First-principles data

Crystal & Space group & Case & Method & Remark & Result \\
\hline
monoclinic MnCoNd$_2$O$_6$ (010) & P2$_1$/c & outermost layer O, subsurface O and Nd, from the bulk band edges & HSE06 & 4f levels left out & electron affinity χ 3.9 eV \\
LaPdSn & Pnma & (001) surface, ending in PdSn over La & r2SCAN & - & mean in-plane tensile surface stress 1.0 N/m \\
orthorhombic CuRh$_2$La$_2$Ge$_3$ (010) & Amm2 & outermost layer CuRh2La2Ge3, subsurface CuRh2La2Ge3 & r2SCAN & - & E$_{surf}$ 1.3 J/m2 \\
alpha-quartz GeO2 & P3121 & Si on Ge's site next to Y on Ge's site & HSE06 & Si_Ge–Y_Ge can rearrange into a lower defect; the host may rearrange around Si_Ge–Y_Ge(+2); another spin is within 0.1 eV & total magnetisation (charge state +2) 3 Bohr magnetons \\
rhombohedral In$_2$Mg$_3$Se$_6$ (11$\bar{2}$0) & R3 & outermost layer Se (out of Mg$_2$Se$_2$), subsurface Mg (out of MgSe) and In$_2$Se$_3$, from the bulk band edges & HSE06 & - & electron affinity χ 4.3 eV \\
monoclinic CuBaS$_3$ (100) & P2$_1$ & outermost layer S, subsurface Ba & r2SCAN+rVV10 & - & outward displacement of the outermost S atoms relative to the slab centre -0.03 Å \\
double perovskite ScCa$_2$SbO$_6$ (001) & - & outermost layer 2 O, subsurface ScSb and, on the other side, outermost layer Ca$_2$O$_2$, subsurface 2 O & r2SCAN & - & mean E$_{surf}$ 1.39 J/m2; position of filled surface states above the valence band edge 0.55 eV; empty surface state depth below E$_C$ 1.26 eV; average isotropic surface stress (positive = tensile) 0.9 N/m \\
triclinic TiMg$_4$N$_4$ & P$\bar{1}$ & $\mathrm{O_{N}}$ defect, 2i Wyckoff site with reduced coordinates (0.34, 0.32, 0.53) & r2SCAN with HSE06 band edges & further charges may be stable & (+1/0) level's depth below the conduction band minimum 0.04 eV \\
rhombohedral IrMn$_2$Ba$_3$O$_9$ (10$\bar{1}$1) & R$\bar{3}$m & outermost layer Ba, subsurface O, from the bulk band edges & r2SCAN & - & electron affinity χ 3.7 eV \\
orthorhombic Al$_8$Ni$_2$Ca (100) & Pbam & outermost layer Al, subsurface CaNiAl$_3$ & r2SCAN & - & mean in-plane tensile surface stress 2.0 N/m \\
V3Ge0.75Ga0.25 & Pm-3n & random alloy & r2SCAN & - & mean atomic volume 14 Å³/atom \\
orthorhombic AlInZnO$_4$ & Cmcm & $\mathrm{Sn_{In}}$ defect & HSE06 & - & (+1/0) level relative to the valence band maximum 3.30 eV; (+1/0) level's depth below the conduction band minimum 0.03 eV \\